Calculated properties

1. AlCuTi2 in P2_1/m, under uniaxial strain of +1.2% in the [100] direction: EAM (force field) (remark: doubtful: it relaxed to a cell whose proportions differ from the given one's by over 8%) atomic volume 16 A^3/atom
2. Ag3Pr2LaMg3 in Amm2: PBEsol atomic volume 25 A^3/atom